{"formula": "single Hf-for-Si substitution 3.5 Å beneath the terminating Ni layer of δ-Ni₂Si(100)", "case": "b < a < c setting", "xc": "rev-vdW-DF2", "remark": "metastable, as a structure with a displaced host atom lies lower", "height of Hf above the clean surface's top atoms [Å]": -3.61, "displacement of Hf from the lattice site [Å]": 0.12, "distance from Hf to the nearest Ni [Å]": 2.47, "Bader charge of Hf [e]": 1.37, "largest displacement of a host atom [Å]": 0.26}
{"formula": "non-crystalline SiBCN with 8 atom % H (represented by Si₂₈B₂₄N₅₄C₈H₁₀)", "case": "reaction Si-C + H2O → Si-OH + H-C of one molecule with one Si-C bond, lowest value found among bonds of this type", "xc": "rev-vdW-DF2 on r²SCAN+rVV10 geometries", "remark": "the same calculation in r2SCAN+rVV10 missed its lab check on reaction energies; the glass is a bond-switching model; this glass's gap and easiest reactions may be those of defects", "reaction energy (from the free gas and the empty glass, negative if favourable) [eV]": -1.38}
{"formula": "hydrogen interstitial defect in amorphous In-Ga-Zn oxide of metal composition In:Ga:Zn = 2:2:1", "case": "EF at the CBM, referenced to ½H₂", "xc": "HISS", "remark": "a learned potential made the glass; the activation energy is too high, to judge by measurements", "standard deviation over samples of the lowest formation energy plus long-range migration barrier (charge +1) [eV]": 0.14}
{"formula": "4H-SiC", "case": "P on the Si site neighboring H at an interstitial site (P_Si–Hᵢ), 4H, q = 0, Cs symmetry", "xc": "HSE06 at r²SCAN's lattice", "bond length H-P (at the defect) [Å]": 1.593}
{"formula": "bare Co(0001) surface", "case": "reaction aniline → C6H6N* + H* (by C-H scission), lateral cell area 0.84 nm², under 10 Pa of gas", "xc": "transition-state theory on rev-vdW-DF2//r²SCAN+rVV10", "remark": "this method missed its lab check on sticking probabilities; assumes that the H is carried off; with estimated vibrations", "log10 of the net rate per site in s⁻¹, ignoring competing reactions (150 °C)": 3.7, "log10 of the net rate per site in s⁻¹, ignoring competing reactions (250 °C)": 4.4, "log10 of the net rate per site in s⁻¹, ignoring competing reactions (350 °C)": 4.3, "log10 of the net rate per site in s⁻¹, ignoring competing reactions (450 °C)": 4.3}
{"formula": "one HCl molecule on free-standing graphene with a six-atom hole (one ring) whose 6 rim atoms are replaced by N", "case": "at the transition state for passing through", "xc": "r²SCAN+rVV10", "distance of its centre of mass from the sheet's mid-plane [Å]": 0.00, "lateral distance of its centre of mass from the defect's centre [Å]": 0.05, "acute angle between the line from the molecule's Cl to its H and the sheet's normal [degrees]": 90, "Bader charge of the molecule [e]": -0.01, "shortest distance from the molecule's H to the sheet's N [Å]": 1.65, "Cl-H bond length in the molecule [Å]": 1.310}
{"formula": "CO/Ge(100)-p(2×2), clean surface with buckled dimers", "case": "non-dissociative adsorption, θ = 0.78 nm⁻²", "xc": "RPBE-D3//r²SCAN+rVV10", "remark": "the same calculation in r2SCAN+rVV10 missed its lab check", "adsorption energy (negative if bound) [eV]": -0.53}
{"formula": "a-SiO₂ (4.1 OH/nm²)", "case": "reaction O-H* + Ru(EtCp)2 → O-Ru(EtCp)* + EtCpH (Ru(EtCp)2 = bis(ethylcyclopentadienyl)ruthenium) at a full inhibitor layer of butanoic acid (bound by nPrCOOH + OH* → C4H7O2* + H2O; 3.4 per nm²), less one molecule per cell,, lateral cell area 1.45 nm², under 10 Pa of gas", "xc": "transition-state theory on optB88-vdW//r²SCAN+rVV10", "remark": "not checked against measurements; an unconfirmed saddle; one patch of a glass that a learned potential made; the slab has a lower form; with estimated vibrations", "Arrhenius activation energy of the reaction from the adsorbed state (250 °C) [eV]": 1.75, "log10 of the rate constant of the reaction from the adsorbed state in s⁻¹ (250 °C)": -5.8, "log10 of the reverse rate constant in s⁻¹ (250 °C)": 6.0, "log10 of the reaction probability per collision (250 °C)": -15.5}
{"formula": "amorphous oxide of In and Ga in the atomic ratio 1:1", "case": "Ga atom (neighbours O at 1.81, 1.82 and 1.88 Å; H at 1.66 Å; nearest metal Ga at 3.01 Å; 1.66 Å from the defect) at an O vacancy holding two H (charge +2; as one H on metal and a hydroxyl; the missing O was bonded to 2 In and 1 Ga; nearest metals Ga at 1.9 Å, In at 2.3 Å, In at 2.3 Å, Ga at 3.6 Å and In at 3.7 Å)", "xc": "HSE06 on r²SCAN geometries", "remark": "such values missed their lab check; a learned potential made the glass", "quadrupole coupling C_Q of ⁷¹Ga [MHz]": -16.5, "field-gradient asymmetry η": 0.47}
{"formula": "TaBr₄ on the Al-terminated (110) surface of Al₃Ta", "xc": "rev-vdW-DF2", "remark": "this method missed its lab check on binding energies", "harmonic free energy of adsorption at 10 Pa (200 °C) [eV]": -1.94, "harmonic free energy of adsorption at 10 Pa (300 °C) [eV]": -1.64, "harmonic free energy of adsorption at 10 Pa (400 °C) [eV]": -1.35}
{"formula": "cyclic surface species cyclo[C(CH₃)CH₂CH₂CHCH] on the mixed aluminum/scandium-terminated Al₃Sc(111) face", "xc": "r²SCAN+rVV10//rev-vdW-DF2", "remark": "the same calculation in rev-vdW-DF2 missed its lab check", "formation energy (against CH4(g) and H2(g)) [eV]": 5.61}
{"formula": "amorphous oxide of Ga and Zn in the atomic ratio 1:5", "case": "O atom (bonded to 1 Ga and 2 Zn; 3.93 Å from the defect) at interstitial H (charge +1; as a hydroxyl; nearest metals Zn at 2.4 Å, Zn at 2.4 Å, Zn at 2.6 Å, Zn at 2.8 Å and Zn at 2.8 Å)", "xc": "r2SCAN meta-GGA", "remark": "not checked against measurements; a learned potential made the glass; includes a lasting rearrangement of the glass; without the cell's charged background, about 0.2 eV higher per unit of positive charge; with the core hole its sign may differ", "initial-state O 1s binding-energy shift (relative to its element's mean in the defect-free film) [eV]": -0.11, "initial-state O 1s binding-energy shift (relative to the same atom without the defect) [eV]": 0.07}
{"formula": "amorphous 4:2:3 indium-gallium-zinc oxide", "case": "O atom (bonded to 2 In and 1 Ga; 3.41 Å from the defect) at an O vacancy holding one H (charge +1; as H on metal; the missing O was bonded to 3 In; nearest metals In at 2.0 Å, In at 2.5 Å, Zn at 2.8 Å, In at 2.9 Å and In at 3.3 Å)", "xc": "HSE06 on r²SCAN geometries", "remark": "such values missed their lab check; a learned potential made the glass", "quadrupole coupling C_Q of ¹⁷O [MHz]": 3.52}
{"formula": "monoclinic HfO₂", "sg": "P2₁/c", "case": "Ru on the Hf site (RuHf), charge +1, spin 3/2, about C1 symmetry, nucleus: O with 1 Ru at 1.93 Å and 2 Hf at 2.11 Å, 1.93 Å from the atom with the most spin", "xc": "PBEsol on HSE06 geometries", "isotropic ¹⁷O hyperfine coupling a [MHz]": -2.48, "axial ¹⁷O hyperfine coupling b (A∥ = a + 2b) [MHz]": -4.70, "quadrupole coupling eQVzz/h of ¹⁷O [MHz]": -4.19, "net spin on the atom (in its Voronoi cell) [electrons]": 0.117}
{"formula": "Si(111), with one F on each top Si atom", "case": "etch step (*Si)3Si• + HCl(g) → (*Si)3SiCl + H(g) (the dangling bond taking Cl from HCl), 1.15 nm² cell", "xc": "r²SCAN+rVV10", "Si-Cl distance at the transition state (a bond that the reaction forms) [Å]": 2.20, "Cl-H distance at the transition state (a bond that the reaction breaks) [Å]": 1.71, "lower bound on the transition state's imaginary frequency [cm-1]": 669}
{"formula": "SrTiO₃ (perovskite, 8 f.u. cell, 4 Ca in place of Sr)", "case": "(110) layer, ε_biaxial = +2%, one quasi-random configuration, SG P1, pseudocubic setting with a ≤ b", "xc": "DFT (PBEsol)", "remark": "not checked against measurements; the perovskite cell's tilts and polarity may come from its cation order; for one orientation of the dopants", "mean bond angle at the anions that join octahedra [degrees]": 160.3, "largest deviation of a cell angle from 90° [degrees]": 1.8}
{"formula": "ZnCl₂ + SiH₂Cl₂ → ZnHCl + SiHCl₃ (gas-phase ligand exchange)", "xc": "transition-state theory with Eckart tunneling on ωB97M-V//ωB97X-D3(BJ)", "remark": "not checked against measurements", "log10 of the reaction probability per collision (100 °C, high-pressure limit)": -16.8, "log10 of the reaction probability per collision (200 °C, high-pressure limit)": -14.2, "log10 of the reaction probability per collision (300 °C, high-pressure limit)": -12.5, "log10 of the reaction probability per collision (400 °C, high-pressure limit)": -11.3}
{"formula": "O vacancy with added H near the interface of SiO2 on the polar faces of GaN", "case": "0.7 Å into amorphous SiO₂ from interface 1 (Ga face, (0001), of GaN)", "xc": "HSE06 hybrid DFT", "remark": "one site in one model; not checked against measurements", "passivation reaction energy (negative if exothermic) exchanging atoms with H2 molecules (Fermi level at mid-gap of GaN) [eV]": -1.03}
{"formula": "Ru(0001) surface reaction step Al(CH₃)₃(s) + RuOF₄(s) → Al(CH₃)₃F(s) + RuOF₃(s), with (s) denoting an adsorbed surface species", "xc": "rev-vdW-DF2", "remark": "this method missed its lab check; only an estimate, as no saddle converged; the top lies below the separated reactants or products", "activation barrier from the separately adsorbed reactants [eV]": -0.43}
{"formula": "amorphous Ga-Zn oxide (Ga:Zn = 1:2)", "case": "O atom (bonded to 2 Ga and 2 Zn; 2.78 Å from the defect) at an O vacancy holding two H (charge +2; as one H on metal and a hydroxyl; the missing O was bonded to 2 Ga and 1 Zn; nearest metals Ga at 1.8 Å, Ga at 1.9 Å, Zn at 2.3 Å, Zn at 2.7 Å and Zn at 3.6 Å)", "xc": "HSE06 on r²SCAN geometries", "remark": "such values missed their lab check; a learned potential made the glass", "quadrupole coupling C_Q of ¹⁷O [MHz]": -3.70}
{"formula": "zinc-blende AlP", "sg": "F-43m", "case": "N on P's site, neutral, 1e20 defects/cm³", "xc": "PBEsol (partly with r²SCAN force constants) + T-matrix and Boltzmann transport", "remark": "the same calculation in r2SCAN missed its lab check", "mean phonon-defect scattering rate from the force-constant change alone (1 THz) [ns⁻¹]": 0.014, "mean phonon-defect scattering rate from the force-constant change alone (1.5 THz) [ns⁻¹]": 0.15, "mean phonon-defect scattering rate from the force-constant change alone (2 THz) [ns⁻¹]": 0.89, "mean phonon-defect scattering rate from the force-constant change alone (3 THz) [ns⁻¹]": 11, "mean phonon-defect scattering rate from the force-constant change alone (4 THz) [ns⁻¹]": 54, "mean phonon-defect scattering rate from the force-constant change alone (6 THz) [ns⁻¹]": 160}
{"formula": "tetragonal rutile SnO₂", "case": "N on the O site (NO), charge state q = 0, spin S = 1/2, defect density 1×10²⁰ cm⁻³", "xc": "r²SCAN + T-matrix and Boltzmann transport", "remark": "this method missed its lab check; leaves out scattering by the defect's spin or reorientation", "mean phonon-defect scattering rate from the force-constant change alone (1.5 THz) [ns⁻¹]": 0.12, "mean phonon-defect scattering rate from the force-constant change alone (2 THz) [ns⁻¹]": 0.46, "mean phonon-defect scattering rate from the force-constant change alone (3 THz) [ns⁻¹]": 4.1, "mean phonon-defect scattering rate from the force-constant change alone (4 THz) [ns⁻¹]": 6.8, "mean phonon-defect scattering rate from the force-constant change alone (6 THz) [ns⁻¹]": 5.9, "mean phonon-defect scattering rate from the force-constant change alone (8 THz) [ns⁻¹]": 23}
{"formula": "SiCl₃CH₃* → SiCl₂CH₃* + Cl* step on the Si-terminated IrSi(011) slab (axes b < a < c)", "xc": "RPBE//rev-vdW-DF2", "remark": "not checked against measurements", "reaction energy (each species adsorbed separately) [eV]": -1.20}
{"formula": "the gas-phase dissociation B2Br4⁺ → BBr2⁺ + BBr2", "case": "parent molecule: diboron tetrabromide", "xc": "ωB97M-V//ωB97X-D3(BJ)", "remark": "not checked against measurements", "dissociation energy at 0 K [eV]": 1.90}